Formula	Symmetry	System	Functional	Remark	Result
tetragonal polymorph of ZrO₂ (P42/nmc)	-	in-plane cell vectors of the polar phase's (001) plane scaled by +1% biaxial strain, own orientation of lowest energy	DFT-PBEsol	the same calculation in r2SCAN+rVV10 missed its lab check	energy relative to the polar Pca21 film 38.1 meV per formula unit
single scandium adatom on suspended monolayer GaS without defects	-	at the energy maximum along the penetration reaction coordinate	r2SCAN+rVV10	the highest hop lies on one face, not in the crossing	deformation energy of the sheet 1.09 eV
SiCl₃CH₃* dissociation into CH₃* and SiCl₃* on W(110)	-	-	RPBE//rev-vdW-DF2	the path may rise further; only an estimate, as no saddle converged; further bonds break past the saddle	energy of the transition state relative to the gas-phase reactant 0.53 eV
an O vacancy near the interface of amorphous HfO2 on amorphous InGaZn4O7	-	1.0 Å into the amorphous HfO2 from interface 1, total charge +1, reaction: H in the O vacancy → the vacancy + H on a nearby anion	DFT (r2SCAN)	one path at one site in one model; not checked against measurements	forward barrier 1.27 eV; reverse barrier 0.04 eV; reaction energy (final less initial state) 1.23 eV
crystalline MgF₂	P42/mnm	etch reaction MgF2(s) + 2 CH4(g) → Mg(CH3)2(g) + 2 HF(g)	RPBE//r2SCAN+rVV10	only r2SCAN+rVV10 has a lab check's verdict	overall reaction energy per atom removed 7.09 eV
clean TiN(100) slab	-	C atom (bonded to H, C and N; 3.0 Å above the adsorbate-free surface's top heavy atom) of intact adsorbed imidazole, at a coverage of 0.86/nm²	PBEsol ΔSCF on r2SCAN+rVV10 geometries	its lab check passed, but had no case like this; the hole is probably overscreened in this small cell	core-level C 1s binding energy (from the Fermi level, calibrated to one measured line) 286.33 eV
gas-phase reaction SiF3(OiPr) → SiF3(OH) + propene	-	-	r2SCAN-D4//PBE0-D3(BJ)	not checked against measurements	reaction enthalpy at 298 K 66.9 kJ/mol
amorphous Y₂O₃ film on amorphous SiO₂	-	O atom (bonded to 1 Si at 1.65 Å and 2 Y at 2.25 to 2.28 Å; 1.0 Å into the amorphous Y2O3 from the interface) in a stack	PBEsol ΔSCF on HSE06 geometries	atoms' shifts narrowly missed their lab check; one small model of the interface	core-level O 1s binding-energy shift (relative to the mean line inside the amorphous Y2O3) 1.48 eV; initial-state part of the O 1s shift (relative to the mean line inside the amorphous Y2O3) 0.70 eV; final-state (screening) part of the O 1s shift (relative to the mean line inside the amorphous Y2O3) 0.78 eV
the reaction Si2H6* → 2 SiH3* on Mo(110) precovered with 2.9 (CH3)3CN per nm²	-	1.75 nm² cell	harmonic transition-state theory on r2SCAN+rVV10//rev-vdW-DF2	the same calculation in rev-vdW-DF2 missed its lab check on clean surfaces' barriers; it may split as it lands; the path may rise further; only an estimate, as no saddle converged	log10 of the forward rate constant in s⁻¹ (200 °C) 8.9; log10 of the forward rate constant in s⁻¹ (300 °C) 9.3; log10 of the forward rate constant in s⁻¹ (400 °C) 9.5
amorphous Si3N4 with 4.3 NH2 and 4.3 NH per nm²	-	Mo(CO)6 adsorbed on a full inhibitor layer of trichloro(propyl)silane (bound by Si(nPr)Cl3 + H* → SiC3H7Cl2* + HCl; 2.6 per nm²), less one molecule per cell,, 1.16 nm² cell	r2SCAN+rVV10	one patch of a glass that a learned potential made; the slab has a lower form	shortest distance from the molecule's C to an inhibitor's Cl 3.40 Å; height of the precursor's Mo above the undisturbed layer's top heavy atom 2.1 Å; net Bader charge of the adsorbed molecule -0.03 e
substitutional Nb on the Ti site in amorphous Ti₄₂C₁₇N₄₁	-	unweighted average over sites	PBEsol on r2SCAN geometries	not checked against measurements; a learned potential made the glass	substitution energy (against bulk Nb and bulk Ti) 0.88 eV
gas-phase reaction SnCl2(OH)2 → SnCl2(OH) + OH	-	-	ωB97M(2)//PBE0-D3(BJ)	not checked against measurements	bond dissociation enthalpy at 298 K 367.3 kJ/mol
amorphous InGaZnO₄	-	O atom (bonded to 1 In and 3 Zn; 3.73 Å from the defect) at interstitial H (charge -1; as a hydroxyl; nearest metals Zn at 2.3 Å, In at 2.4 Å, Zn at 2.4 Å, Zn at 2.5 Å and Zn at 2.8 Å)	DFT (r2SCAN)	not checked against measurements; a learned potential made the glass; it may ionize in a larger cell; metals trap two of the electrons, and in HSE06 such forms are almost never as stable as charge +1; includes a lasting rearrangement of the glass; without the cell's charged background, about 0.2 eV higher per unit of positive charge; with the core hole its sign may differ	initial-state O 1s binding-energy shift (relative to its element's mean in the defect-free film) 0.02 eV; initial-state O 1s binding-energy shift (relative to the same atom without the defect) -0.25 eV
extra O atom at an interstitial site in a stack of monoclinic HfO₂(010) between W(110) electrodes	-	1.6 Å from the terminating plane of the electrode at interface 2, density per area 9.4×10¹³ cm⁻²	LAK	one site in one model; only its sign was checked against measurements	shift of the electron barrier (positive if the effective work function rises) 0.05 eV
isolated system of one neutral nickel atom and one neutral tantalum atom	-	lowest electronic state found, head-on collision, vs. center-of-mass energy	scalar-relativistic r2SCAN	not checked against measurements; lacks spin-orbit coupling, which matters here	distance of closest approach (at 1 eV) 1.658 Å; distance of closest approach (at 3 eV) 1.588 Å; distance of closest approach (at 10 eV) 1.449 Å; distance of closest approach (at 30 eV) 1.273 Å; distance of closest approach (at 100 eV) 1.052 Å
gas-phase formation of the bare Al⁺ ion via e⁻ + Al(OH₂) → Al⁺ + H₂O + 2e⁻	-	-	CCSD(T)//ωB97X-D3(BJ)	not checked against measurements; a structure keeps a stray imaginary mode; the neutral has a lower form	thermochemical threshold energy at 0 K 6.28 eV
a rearranged form of bare monoclinic HfO2(001), after adsorbing 8.5 HBr per nm²	-	1.05 nm² cell	HSE06//r2SCAN+rVV10	a rebuilt layer, which a real surface needn't reach	highest occupied level of the slab's upper half (relative to vacuum) -8.05 eV; lowest unoccupied level of the slab's upper half (relative to vacuum) -3.56 eV
*COH → *CO + *H on the Ni/Si-terminated NiSi(111) facet	-	-	harmonic transition-state theory on rev-vdW-DF2	this method missed its lab check on barriers	log10 of the forward rate constant in s⁻¹ (200 °C) 8.7; log10 of the forward rate constant in s⁻¹ (300 °C) 9.3; log10 of the forward rate constant in s⁻¹ (400 °C) 9.7; log10 of the backward rate constant in s⁻¹ (300 °C, per site at unit coverages) 0.4
adsorbed cyclo-SiSiSi on the (0001) surface of ruthenium	-	-	rev-vdW-DF2	an adsorbate's atoms are at most weakly bonded to each other	net Bader charge on the adsorbate 0.97 e; work function change on adsorption (one adsorbate per 1.02 nm²) -0.15 eV; highest harmonic wavenumber of the adsorbate 297 cm-1
amorphous indium gallium zinc oxide with an atomic ratio of In:Ga:Zn = 2:1:2	-	O atom (bonded to 1 In and 3 Zn at 1.96 to 2.13 Å), quenched sample no. 2, free of defects	LAK on r2SCAN geometries	such values missed their lab check; a learned potential made the glass	quadrupole coupling C_Q of ¹⁷O 1.38 MHz
a-Al₂O₃ (7.2 OH/nm²)	-	methoxytrimethylsilane adsorbed, 1.11 nm² surface unit cell	r2SCAN+rVV10	one patch of a glass that a learned potential made; the slab has a lower form	change in the cell's dipole moment on adsorption (positive if its positive end points outward) 0.49 e Å; zero-point correction to the adsorption energy 0.08 eV; harmonic entropy of adsorption (250 °C, 1 bar) -208 J/(mol K)
diamond cubic Si	-	Zn–C complex (Zn(Si)–Cᵢ), charge -1, spin 1/2, about C2v symmetry, nucleus: Si with 1 C at 1.80 Å and 3 Si at 2.33 to 2.46 Å, 1.8 Å from the atom with the most spin, mean of 2 alike	PBEsol on HSE06 geometries	a lower, rearranged state exists; the isotropic part lacks core polarization	isotropic ²⁹Si hyperfine coupling a 17.1 MHz; axial ²⁹Si hyperfine coupling b (A∥ = a + 2b) -0.15 MHz
quartz (SiO₂)	P3₂21	substitutional P on the O site (P(O)), charge +1, spin 1, about C1 symmetry, nucleus: Si with 3 O at 1.59 Å and 1 P at 2.23 Å, 2.23 Å from the atom with the most spin	PBEsol on HSE06 geometries	the ground state is unsure; the isotropic part lacks core polarization	isotropic ²⁹Si hyperfine coupling a -10.9 MHz; axial ²⁹Si hyperfine coupling b (A∥ = a + 2b) -1.95 MHz
isolated system of one neutral sulfur atom and one neutral osmium atom	-	state: lowest found, energy reference: free atoms	scalar-relativistic r2SCAN	not checked against measurements	interaction energy (0.7 Å apart) 545.9 eV; interaction energy (0.8 Å apart) 331.1 eV; interaction energy (0.9 Å apart) 201.8 eV